Calculated properties

ordered Sc0.4In0.4Al0.2N in #166 by r²SCAN → electron band mass 0.48 m_e
cadmium(II) oxide in #225 by r²SCAN → formation energy per atom -1.26 eV atom⁻¹; vs measured: formation enthalpy -259.16 kJ/mol (298 K)
Zr3Se2Te4 in #164 by HSE03 → theoretical band gap 0.00 eV
Cu2MgSiSeTe3 in Cm by r2SCAN+SOC (remark: doubtful) → electron band mass 0.36 m_e
wurtzite zinc(II) sulfide, +2% equibiaxial strain in (10-10), other strain components zero by GGA-PBEsol → theoretical smallest direct gap 1.917 eV; vs measured: unstrained ZnS (2H, P63mc): band gap 3.91 eV (2 K, gap at Gamma)
HfZrRu2Sb2 in P-4m2, +1.2% uniaxial strain along [110] by GGA-PBEsol → lowest zone-centre optic mode frequency (negative when imaginary) 90.64 cm^-1
Mg4RhAg in #123 by GGA-PBEsol → volume 17.8 Å³/atom
ordered In0.25Ga0.25Al0.5N in #38 by GGA-PBEsol (remark: without LO-TO splitting) → highest phonon wavenumber at q = 0 (without LO–TO splitting) 720 cm^-1
Zn2PN3 in #36, (010) biaxial strain, ε = -2% by PBEsol+D3(BJ)+U → theoretical smallest direct gap 4.002 eV
Ba3CdO4 in #65 by MACE-MPA-0 (machine-learned potential) → lowest zone-centre optic mode frequency (negative when imaginary) -108.5 cm^-1
stannite Cu2CdGeTe4, with the lattice vectors of Cu2ZnGeTe4 by HSE → theoretical band gap 0.78 eV
Bi2Te2O7 in #12, uniaxial strain ε = -1% along [100] by GGA-PBEsol → volume 16.3 Å³/atom
La2Rh4NiPdB2 in #139 by HSE → theoretical band gap 0.00 eV
ordered Mg0.5Hg0.5S in #122 by GGA-PBEsol → C13 52.73 GPa, C33 73.73 GPa, C44 24.91 GPa, Poisson's ratio (Hill) 0.370, longitudinal wave velocity of the polycrystalline aggregate 4.008 km/s, transverse wave speed c_T in a polycrystalline solid 1.823 km/s
MgLa2FeSe6 in #148 by r²SCAN (remark: doubtful) → formation energy per atom -1.41 eV atom⁻¹
Cs2PbZn2Se3S in #8 by DD-r2SCANH → theoretical smallest direct gap 2.854 eV